First-principles data

Compound	Method	Remark	Result
glassy Ge–Te (28 at.% Ge and 72 at.% Te)	r2SCAN+rVV10	a learned potential made the glass	harmonic phonon specific heat at 500 K 0.220 J/(g K); harmonic phonon specific heat at 600 K 0.221 J/(g K)
melt-quenched amorphous Fe–Co–Nb–B (45 at.% Fe, 18 at.% Co, 11 at.% Nb and 26 at.% B)	r2SCAN meta-GGA	a learned potential made the glass	harmonic phonon specific heat at 500 K 0.475 J/(g K); harmonic phonon specific heat at 600 K 0.484 J/(g K)
melt-quenched amorphous Fe–Si–B (76 at.% Fe, 8 at.% Si and 16 at.% B)	r2SCAN meta-GGA	a learned potential made the glass	harmonic phonon specific heat at 500 K 0.507 J/(g K); harmonic phonon specific heat at 600 K 0.516 J/(g K)
glassy Si–As–Te (23 at.% Si, 17 at.% As and 60 at.% Te)	r2SCAN+rVV10	a learned potential made the glass	harmonic phonon specific heat at 100 K 0.178 J/(g K); harmonic phonon specific heat at 150 K 0.209 J/(g K); harmonic phonon specific heat at 200 K 0.227 J/(g K); harmonic phonon specific heat at 250 K 0.237 J/(g K); harmonic phonon specific heat at 300 K 0.244 J/(g K); harmonic phonon specific heat at 400 K 0.250 J/(g K)
amorphous Co75B20Ta5	r2SCAN meta-GGA	a learned potential made the glass	harmonic phonon specific heat at 500 K 0.425 J/(g K); harmonic phonon specific heat at 600 K 0.432 J/(g K)
melt-quenched amorphous Fe–Co–B (36 at.% Fe, 34 at.% Co and 30 at.% B)	r2SCAN meta-GGA	a learned potential made the glass	harmonic phonon specific heat at 500 K 0.532 J/(g K); harmonic phonon specific heat at 600 K 0.544 J/(g K)
glassy Al-Ca-Si-O-N (cation ratio Al:Ca:Si = 66:20:14, N/(N+O) = 0.17)	r2SCAN+rVV10	a learned potential made the glass	harmonic phonon specific heat at 100 K 0.246 J/(g K); harmonic phonon specific heat at 150 K 0.410 J/(g K); harmonic phonon specific heat at 200 K 0.551 J/(g K); harmonic phonon specific heat at 250 K 0.665 J/(g K); harmonic phonon specific heat at 300 K 0.756 J/(g K); harmonic phonon specific heat at 400 K 0.883 J/(g K)
melt-quenched amorphous Co–Fe–Ta–B (65 at.% Co, 15 at.% Fe, 7 at.% Ta and 13 at.% B)	r2SCAN meta-GGA	a learned potential made the glass	harmonic phonon specific heat at 100 K 0.203 J/(g K); harmonic phonon specific heat at 150 K 0.279 J/(g K); harmonic phonon specific heat at 200 K 0.322 J/(g K); harmonic phonon specific heat at 250 K 0.347 J/(g K); harmonic phonon specific heat at 300 K 0.364 J/(g K); harmonic phonon specific heat at 400 K 0.382 J/(g K)
glassy HfTaAlOx (Hf:Ta:Al = 60:29:11)	r2SCAN+rVV10	a learned potential made the glass	harmonic phonon specific heat at 500 K 0.346 J/(g K); harmonic phonon specific heat at 600 K 0.359 J/(g K)
amorphous C51H49 at 1.513 g/cm³	r2SCAN+rVV10	a learned potential made the glass	harmonic phonon specific heat at 500 K 1.87 J/(g K); harmonic phonon specific heat at 600 K 2.14 J/(g K)
glassy TaTiAlOx (Ta:Ti:Al = 50:29:21)	r2SCAN+rVV10	a learned potential made the glass	harmonic phonon specific heat at 500 K 0.472 J/(g K); harmonic phonon specific heat at 600 K 0.491 J/(g K)
amorphous Al56Si44 oxynitride with 29% N	r2SCAN+rVV10	a learned potential made the glass	harmonic phonon specific heat at 100 K 0.215 J/(g K); harmonic phonon specific heat at 150 K 0.379 J/(g K); harmonic phonon specific heat at 200 K 0.525 J/(g K); harmonic phonon specific heat at 250 K 0.648 J/(g K); harmonic phonon specific heat at 300 K 0.749 J/(g K); harmonic phonon specific heat at 400 K 0.896 J/(g K)
amorphous B54Si46 oxynitride with 25% N	r2SCAN+rVV10	a learned potential made the glass	harmonic phonon specific heat at 100 K 0.270 J/(g K); harmonic phonon specific heat at 150 K 0.425 J/(g K); harmonic phonon specific heat at 200 K 0.564 J/(g K); harmonic phonon specific heat at 250 K 0.687 J/(g K); harmonic phonon specific heat at 300 K 0.794 J/(g K); harmonic phonon specific heat at 400 K 0.966 J/(g K)
glassy ZnGaOx (Zn:Ga = 52:48)	r2SCAN+rVV10	a learned potential made the glass	harmonic phonon specific heat at 100 K 0.227 J/(g K); harmonic phonon specific heat at 150 K 0.323 J/(g K); harmonic phonon specific heat at 200 K 0.397 J/(g K); harmonic phonon specific heat at 250 K 0.453 J/(g K); harmonic phonon specific heat at 300 K 0.493 J/(g K); harmonic phonon specific heat at 400 K 0.546 J/(g K)
glassy In–Ge–Te (17 at.% In, 40 at.% Ge and 43 at.% Te)	r2SCAN+rVV10	a learned potential made the glass	harmonic phonon specific heat at 100 K 0.189 J/(g K); harmonic phonon specific heat at 150 K 0.214 J/(g K); harmonic phonon specific heat at 200 K 0.225 J/(g K); harmonic phonon specific heat at 250 K 0.230 J/(g K); harmonic phonon specific heat at 300 K 0.234 J/(g K); harmonic phonon specific heat at 400 K 0.237 J/(g K)
glassy Ge–Te–Se (16 at.% Ge, 34 at.% Te and 50 at.% Se)	r2SCAN+rVV10	a learned potential made the glass	harmonic phonon specific heat at 500 K 0.260 J/(g K); harmonic phonon specific heat at 600 K 0.261 J/(g K)
amorphous In52Ga48 oxide	r2SCAN+rVV10	a learned potential made the glass	harmonic phonon specific heat at 100 K 0.179 J/(g K); harmonic phonon specific heat at 150 K 0.262 J/(g K); harmonic phonon specific heat at 200 K 0.327 J/(g K); harmonic phonon specific heat at 250 K 0.375 J/(g K); harmonic phonon specific heat at 300 K 0.410 J/(g K); harmonic phonon specific heat at 400 K 0.454 J/(g K)
amorphous Hf50Zr29Y21 oxide	r2SCAN+rVV10	a learned potential made the glass	harmonic phonon specific heat at 100 K 0.139 J/(g K); harmonic phonon specific heat at 150 K 0.211 J/(g K); harmonic phonon specific heat at 200 K 0.267 J/(g K); harmonic phonon specific heat at 250 K 0.308 J/(g K); harmonic phonon specific heat at 300 K 0.337 J/(g K); harmonic phonon specific heat at 400 K 0.374 J/(g K)
glassy indium zinc zirconium oxide (Zn/(In+Zn+Zr) = 0.11, Zr/(In+Zn+Zr) = 0.1)	r2SCAN+rVV10	a learned potential made the glass	harmonic phonon specific heat at 500 K 0.434 J/(g K); harmonic phonon specific heat at 600 K 0.446 J/(g K)
amorphous Sn69Si23In8 oxide	r2SCAN+rVV10	a learned potential made the glass	harmonic phonon specific heat at 100 K 0.169 J/(g K); harmonic phonon specific heat at 150 K 0.252 J/(g K); harmonic phonon specific heat at 200 K 0.319 J/(g K); harmonic phonon specific heat at 250 K 0.371 J/(g K); harmonic phonon specific heat at 300 K 0.410 J/(g K); harmonic phonon specific heat at 400 K 0.464 J/(g K)
glassy Ag–Ga–Ge–Se (20 at.% Ag, 19 at.% Ga, 27 at.% Ge and 34 at.% Se)	r2SCAN+rVV10	a learned potential made the glass	harmonic phonon specific heat at 500 K 0.302 J/(g K); harmonic phonon specific heat at 600 K 0.303 J/(g K)
glassy BiAlSiOx (Bi:Al:Si = 69:21:10)	r2SCAN+rVV10	a learned potential made the glass	harmonic phonon specific heat at 500 K 0.321 J/(g K); harmonic phonon specific heat at 600 K 0.331 J/(g K)
melt-quenched amorphous Fe–Ga–B (56 at.% Fe, 9 at.% Ga and 35 at.% B)	r2SCAN meta-GGA	a learned potential made the glass	harmonic phonon specific heat at 500 K 0.554 J/(g K); harmonic phonon specific heat at 600 K 0.568 J/(g K)
glassy titanium zirconium oxide (Zr/(Ti+Zr) = 0.35)	r2SCAN+rVV10	a learned potential made the glass	harmonic phonon specific heat at 500 K 0.695 J/(g K); harmonic phonon specific heat at 600 K 0.721 J/(g K)